Calculated properties

Calculations on intermetallic Cr₃Ru in P4/mmm with r2SCAN meta-GGA yield an imaginary dielectric function ε_2 (interband only) at 0.5 eV of 58, an imaginary dielectric function ε_2 (interband only) at 0.75 eV of 34, an imaginary dielectric function ε_2 (interband only) at 1 eV of 27, an imaginary dielectric function ε_2 (interband only) at 1.25 eV of 26, an imaginary dielectric function ε_2 (interband only) at 1.5 eV of 28 and an imaginary dielectric function ε_2 (interband only) at 2 eV of 35.

Calculations on Ba₂NiReO₆ (barium nickel rhenium oxide) in Fm3̄m with r²SCAN+U yield a D_calc of 7.81 g/cm^3.

Calculations on intermetallic Ni₆IrPt in P4/mmm with r2SCAN meta-GGA yield a volume per atom of 11.8 Å3/atom.

Calculations on Cs3RbMg2Br8 in P-3m1 with r²SCAN+rVV10 yield an E_f of -1.86 eV/atom.

With HSE06 hybrid DFT, we obtain for C₂₈H₂₄CoN₆O₈ in P1̄ a computed E_g^dir of 3.52 eV.

Calculations on AmScSb (americium scandium antimonide) in P4/nmm with r²SCAN+rVV10 yield a σ_abs/V for a small spherical nanoparticle in water at λ = 400–700 nm of 11 μm²/μm³ and a σ_abs/V for a small spherical nanoparticle in water at λ = 700–1350 nm of 7.4 μm²/μm³.

With r²SCAN+rVV10, we obtain for Sr2Pd3BiSb4 in P-4m2 a worst-axis resistivity scaling figure of merit ρ_0 × λ of 53.7 ×10⁻¹⁶ Ω m².

Calculations on intermetallic Sr₈NiPd₂ in C2/m with r²SCAN+rVV10 yield a shortest Pd–Pd bond length of 2.84 Å, a closest Sr–Ni contact distance of 2.86 Å and a closest Sr–Pd contact distance of 3.00 Å.

Calculations on C₄H₁₄F₆N₂O₆P₂U₂ in P2₁/c with r²SCAN+rVV10 yield a number of electrons in occupied 2p states per O atom of 4.9, an O 2p-band center vs. VBM (occupied states) of -4.85 eV, a number of electrons in occupied 2p states per F atom of 5.5 and a F 2p-band center vs. VBM (occupied states) of -5.13 eV.

Calculations on CuAuSe₃S in P2₁/m with r2SCAN meta-GGA yield a bulk modulus B of 40 GPa.

Calculations on NaBa₂NpO₆ (sodium barium neptunium oxide) in C2/m with r2SCAN meta-GGA yield a hole effective mass along b of 2.9 m0, a hole band mass in a direction inclined at 5° to [001] of 3.8 m0 and a hole effective mass m_h* at 5° from the (100) normal of 15 m0.

Calculations on Mn₂ZnN (manganese zinc nitride) in Cmcm with r2SCAN meta-GGA (remark: metallic, and in good metals electrons carry most of the heat) yield a Pugh's ratio B/G of 1.17, a longitudinal acoustic velocity of 5.71 km/s, a shear wave velocity of 3.61 km/s, a Debye sound velocity v_D of 3.97 km/s, a characteristic Debye temperature Θ of 519 K and a lower limit of lattice thermal conductivity of 1.4 W/mK.

Calculations on Al3Ge in Pm-3m with r2SCAN meta-GGA yield a density of electronic states at ε_F of 0.36 per eV per atom.

Calculations on Sr2AgAu3In4 in P-4m2 with r2SCAN meta-GGA yield a volume per atom of 25.0 Å3/atom.

With r²SCAN+rVV10 shifted to the HSE06 gap, we obtain for K₂UO₂Br₄ in C2/m a principal refractive index at 589 nm (axis inclined 42° to c) of 1.77, a refractive index n at 39° from [100] (λ = 589 nm) of 1.85 and an index of refraction for b-polarized light (589 nm) of 1.90.

With r²SCAN+rVV10, we obtain for PuTe₂ (plutonium telluride) in P4/nmm a R at λ = 450 nm of 30 %, a R at λ = 550 nm of 30 %, a R at λ = 633 nm of 41 % and a R at λ = 650 nm of 43 %.

Calculations on BaRh₂Si₂ (barium rhodium silicide) in I4/mmm with r2SCAN meta-GGA yield a shear modulus G of 51.5 GPa, a Young modulus of 126 GPa, a Poisson ratio of 0.23, a D_calc of 6.43 g/cm^3, a bulk modulus under hydrostatic loading of 66.5 GPa and an A^U of 1.2.

With r²SCAN shifted to the HSE06 gap, we obtain for ZnZr(SO₄)₃ in R3c a long-wavelength refractive index of 1.62, an electronic contribution to the dielectric constant of 2.61, a 589 nm refractive index of 1.63, an optical anisotropy Δn in the long-wavelength limit of 0.007, a birefringence at 589 nm of 0.008 and a ν_d of 49.

Calculations on intermetallic SrAu₂GaAl in P4/nmm with r2SCAN meta-GGA yield a Sr 4d partial density of states at the Fermi level per eV per Sr atom of 0.58, an Au 5d partial density of states at the Fermi level per eV per Au atom of 0.10, a Ga 4s partial density of states at the Fermi level per eV per Ga atom of 0.055, a Ga 4p partial density of states at the Fermi level per eV per Ga atom of 0.52 and an Al 3p partial density of states at the Fermi level per eV per Al atom of 0.61.

With r2SCAN meta-GGA, we obtain for BeMnGa₄Se₈ (beryllium manganese gallium selenide) in P4̄ a DOS effective mass m_d* of the conduction band of 0.36 m0, an effective DOS N_c (T = 300 K) of 5.5e+18 per cm³, an energy of the next same-spin conduction band above the lowest conduction band of 0.18 eV, a hole effective mass m_h* of 2.0 m0, a hole density-of-states effective mass of 4.0 m0 and a N_v at 300 K of 2e+20 per cm³.

With r2SCAN meta-GGA, we obtain for Sc₄Se₃S₂ in C2/m a real part of the dielectric constant at a wavelength of 633 nm of 2.9 and an ε″(633 nm) of 1.5.

With r2SCAN meta-GGA, we obtain for Co5Rh in Cmmm a volume per atom of 11.5 Å3/atom.

Calculations on NaLiZn₂F₈ (sodium lithium zinc fluoride) in C2/m with r2SCAN meta-GGA yield a net spin moment of 0.00 μB/atom.

Calculations on intermetallic Mg₆PdAg₂ in P3̄m1 with r2SCAN meta-GGA yield a lightness (L*) of 92, a CIE a* of -3, a CIELAB b* of 2 and a C*_ab of 4.